Q: What does DFT-r2SCAN give for TiAl3-type Pd3In?
A: The share of sunlight that a flat surface absorbs is 36 %, the plasmonic quality −ε1/ε2 at 633 nm is 0.40, the reflectance at 633 nm is 63 %, the transmittance of daylight through a film 10 nm thick is 25 %, the contrast of the reflectance between polarisations at 633 nm is 5 points and the ratio of the second-greatest to the greatest of the three principal plasma energies is 0.86.

Task: estimate the DFT-r2SCAN result for CsRh2P2 (I4/mmm).
Answer: share of sunlight that a flat surface absorbs 63 %, plasmonic quality −ε1/ε2 at 633 nm 0.00 and reflectance at 633 nm 30 %

Q: What does DFT-r2SCAN give for tetragonal YTe2 (P4/nmm)?
A: The share of sunlight that a flat surface absorbs is 53 %, the plasmonic quality −ε1/ε2 at 633 nm is 0.00, the reflectance at 633 nm is 28 % and the transmittance of daylight through a film 10 nm thick is 61 %.

Q: What does DFT-r2SCAN give for monoclinic Mg4Al3Ge4 (C2/m)?
A: The share of sunlight that a flat surface absorbs is 36 %, the plasmonic quality −ε1/ε2 at 300 nm is 1.12, the reflectance at 300 nm is 72 %, the transmittance of daylight through a film 10 nm thick is 13 % and the contrast of the reflectance between polarisations at 300 nm is 7 points.

Task: estimate the r2SCAN+rVV10 result for hexagonal Na2BaCu3P3 (P-6m2).
Answer: share of sunlight that a flat surface absorbs 54 %, plasmonic quality −ε1/ε2 at 633 nm 0.00 and reflectance at 633 nm 39 %

Task: estimate the DFT-r2SCAN result for cubic Pd4HgIn3 (Im-3m).
Answer: share of sunlight that a flat surface absorbs 29 %, plasmonic quality −ε1/ε2 at 800 nm 5.65, reflectance at 800 nm 92 % and transmittance of daylight through a film 10 nm thick 54 %

Task: estimate the r2SCAN+rVV10 result for rhombohedral Li2Mg2Pt (R-3m).
Answer: share of sunlight that a flat surface absorbs 26 %

Q: What does DFT-r2SCAN give for tetragonal Mo2B?
A: The share of sunlight that a flat surface absorbs is 39 %, the plasmonic quality −ε1/ε2 at 633 nm is 0.00, the reflectance at 633 nm is 55 %, the contrast of the reflectance between polarisations at 633 nm is 4 points and the ratio of the second-greatest to the greatest of the three principal plasma energies is 0.88.

Q: What does DFT-r2SCAN give for Sr2Pd6B (Fm-3m)?
A: The share of sunlight that a flat surface absorbs is 49 %, the plasmonic quality −ε1/ε2 at 633 nm is 0.03, the reflectance at 633 nm is 51 %, the transmittance of daylight through a film 10 nm thick is 31 %, the contrast of the reflectance between polarisations at 633 nm is 0 points and the ratio of the second-greatest to the greatest of the three principal plasma energies is 1.

Task: estimate the DFT-r2SCAN result for monoclinic TiNbS4 (P2/m).
Answer: share of sunlight that a flat surface absorbs 63 %, transmittance of daylight through a film 200 nm thick 0.0 %, ratio of the second-greatest to the greatest of the three principal plasma energies 0.89, reflectance at 555 nm 36 %, plasmonic quality −ε1/ε2 at 555 nm 0.00 and contrast of the reflectance between polarisations at 555 nm 19 points

Q: What does DFT-r2SCAN give for cubic VNiSb (F-43m)?
A: The share of sunlight that a flat surface absorbs is 55 %, the plasmonic quality −ε1/ε2 at 633 nm is 0.00, the reflectance at 633 nm is 42 %, the transmittance of daylight through a film 10 nm thick is 26 %, the contrast of the reflectance between polarisations at 633 nm is 0 points and the mean ε2 of the transitions between bands from 800 to 2500 nm is 18.3.

Task: estimate the DFT-r2SCAN result for orthorhombic LiCdGa (Cmcm).
Answer: share of sunlight that a flat surface absorbs 24 %, plasmonic quality −ε1/ε2 at 300 nm 1.47, reflectance at 300 nm 73 % and transmittance of daylight through a film 10 nm thick 27 %

Task: estimate the DFT-r2SCAN result for ScCuSi (P63/mmc).
Answer: share of sunlight that a flat surface absorbs 45 %, plasmonic quality −ε1/ε2 at 633 nm 0.24, reflectance at 633 nm 60 %, contrast of the reflectance between polarisations at 633 nm 11 points and ratio of the second-greatest to the greatest of the three principal plasma energies 1

Q: What does DFT-r2SCAN give for Mg2CrB6 (P6/mmm)?
A: The share of sunlight that a flat surface absorbs is 49 %, the plasmonic quality −ε1/ε2 at 633 nm is 0.00, the reflectance at 633 nm is 46 %, the contrast of the reflectance between polarisations at 633 nm is 16 points and the ratio of the second-greatest to the greatest of the three principal plasma energies is 0.96.

Q: What does DFT-r2SCAN give for tetragonal YRu2Ge2 (I4/mmm)?
A: The share of sunlight that a flat surface absorbs is 50 %, the plasmonic quality −ε1/ε2 at 633 nm is 0.00, the reflectance at 633 nm is 47 %, the transmittance of daylight through a film 10 nm thick is 30 %, the contrast of the reflectance between polarisations at 633 nm is 5 points and the mean ε2 of the transitions between bands from 800 to 2500 nm is 21.1.

Task: estimate the DFT-r2SCAN result for L21 Ni2ZnGe.
Answer: share of sunlight that a flat surface absorbs 41 %, plasmonic quality −ε1/ε2 at 633 nm 0.00, reflectance at 633 nm 36 %, transmittance of daylight through a film 10 nm thick 34 %, contrast of the reflectance between polarisations at 633 nm 0 points and ratio of the second-greatest to the greatest of the three principal plasma energies 1

Task: estimate the DFT-r2SCAN result for ZrNiP (Pnma).
Answer: share of sunlight that a flat surface absorbs 49 %, plasmonic quality −ε1/ε2 at 633 nm 0.00 and reflectance at 633 nm 50 %

Q: What does DFT-r2SCAN give for cubic Pd2ZnAl (Fm-3m)?
A: The share of sunlight that a flat surface absorbs is 23 %, the plasmonic quality −ε1/ε2 at 633 nm is 2.84, the reflectance at 633 nm is 82 % and the transmittance of daylight through a film 10 nm thick is 61 %.

Task: estimate the r2SCAN+rVV10 result for rhombohedral Zr3Al2C4 (R-3m).
Answer: share of sunlight that a flat surface absorbs 54 %, plasmonic quality −ε1/ε2 at 633 nm 0.00 and reflectance at 633 nm 40 %

Q: What does DFT-r2SCAN give for cubic Y2PtCu (Fm-3m)?
A: The share of sunlight that a flat surface absorbs is 38 %, the plasmonic quality −ε1/ε2 at 633 nm is 0.90, the reflectance at 633 nm is 55 % and the transmittance of daylight through a film 10 nm thick is 59 %.

Q: What does DFT-r2SCAN give for orthorhombic MgAgAl (Pnma)?
A: The share of sunlight that a flat surface absorbs is 30 %, the plasmonic quality −ε1/ε2 at 300 nm is 1.97, the reflectance at 300 nm is 76 % and the transmittance of daylight through a film 10 nm thick is 16 %.

Q: What does DFT-r2SCAN give for orthorhombic LiMgIn (Pnma)?
A: The share of sunlight that a flat surface absorbs is 31 %, the plasmonic quality −ε1/ε2 at 350 nm is 1.85, the reflectance at 350 nm is 78 %, the transmittance of daylight through a film 10 nm thick is 11 % and the contrast of the reflectance between polarisations at 350 nm is 6 points.

Task: estimate the DFT-r2SCAN result for NaIrSn4 (I4/mcm).
Answer: share of sunlight that a flat surface absorbs 47 %, plasmonic quality −ε1/ε2 at 633 nm 0.00, reflectance at 633 nm 54 %, transmittance of daylight through a film 10 nm thick 24 %, contrast of the reflectance between polarisations at 633 nm 4 points and mean ε2 of the transitions between bands from 800 to 2500 nm 28.1

Q: What does r2SCAN+rVV10 give for tetragonal KCo2Se2 (I4/mmm)?
A: The share of sunlight that a flat surface absorbs is 73 %, the plasmonic quality −ε1/ε2 at 633 nm is 0.00, the reflectance at 633 nm is 29 %, the transmittance of daylight through a film 10 nm thick is 53 % and the contrast of the reflectance between polarisations at 633 nm is 9 points.